Calculated properties

At the DFT (r2SCAN) level, an O atom (bonded to 1 In, 1 Ga and 1 Zn; 2.85 Å from the defect) at an O vacancy holding one H (charge +1; as H on metal; the missing O was bonded to 1 In, 1 Ga and 2 Zn; nearest metals Ga at 1.9 Å, Zn at 2.4 Å, Zn at 2.5 Å, In at 2.8 Å and Ga at 3.3 Å) in amorphous InGaZnO4 (cooled at 270 K/ps) (remark: such values missed their lab check; a learned potential made the glass) shows a ¹⁷O C_Q of 5.11 MHz and a quadrupolar asymmetry parameter ηQ of 0.59.